Calculated properties

With DFT (r2SCAN), we obtain for GaReGe (No. 107) a NN Re–Ge separation of 2.64 Å and a NN Ga–Ge separation of 2.66 Å. With DFT (r2SCAN), we obtain for Al5Ga2La2 (No. 123) a nearest-neighbour Ga–Ga distance of 2.45 Å, a NN Ga–Al separation of 2.65 Å, a NN La–Al separation of 3.04 Å and a NN La–Ga separation of 3.27 Å. With DFT (r2SCAN), we obtain for AgAu5Ga2 (Immm) a NN Au–Ga separation of 2.53 Å and a NN Ag–Au separation of 2.98 Å. With DFT (r2SCAN), we obtain for Ca2NiPt3Sn4 (P-4m2) a NN Ni–Sn separation of 2.61 Å, a NN Pt–Sn separation of 2.61 Å and a NN Ca–Sn separation of 3.42 Å.